Simulation summary

At the optB88-vdW level, CuAu-ordered InGaSb2 (P-4m2) shows a bulk elastic modulus of 41 GPa.
According to HSE, tetragonal LiBiTi2O6 (P4/mmm, no. 123) has a calculated lowest direct bandgap of 3.831 eV.
According to rSCAN, trigonal Fe3Co2Ni (P-3m1, no. 164) has a magnetization M of 2.23 Bohr magnetons per atom.
At the r²SCAN+D3(BJ) level, tetragonal SrAl4 (I4/mmm, no. 139) (remark: doubtful: it includes the strain energy of another functional's geometry) shows a formation energy from the elements of -0.25 eV/atom.
At the PW91 level, bcc Mo (+2.4% uniaxial strain along [111], other dimensions held) shows a D(E) averaged from about 0.2 eV below to about 0.2 eV above EF of 0.631 states/eV per atom and an average vF of 7.946 10⁵ m/s.
According to mBJ, tetragonal YNbO4 (P-4m2, no. 115) (remark: doubtful) has a directionally averaged hole effective mass (harmonic mean) of 1.553 m0.
At the DFT-LDA level, monoclinic Si2GeN4 (P21/m, no. 11) shows a formation energy from the elements of -1.22 eV/atom.
According to GGA-PBEsol, tetragonal W4CS (I-4m2, no. 119) has a volume of 13.7 Å³ per atom.
According to PBE0@PBE, orthorhombic InB7N8 (Amm2, no. 38) (at 4 GPa) has a calculated band gap of 3.16 eV.
According to GGA-PBE, tetragonal Bi2TiCrO8 (I-4, no. 82) (remark: doubtful) has a formation energy from the elements of -1.86 eV/atom.
At the PET-OMat-S (machine-learned potential) level, rhombohedral ordered AgCl0.5I0.5 (R-3m, no. 166) shows a volume of 25.6 Å³ per atom.
According to GFN1-xTB (tight binding), orthorhombic ordered Sn0.5Ge0.25Si0.25 (Pmm2, no. 25) (-1.5% uniaxial strain along [100]) has a volume of 27.5 Å³ per atom.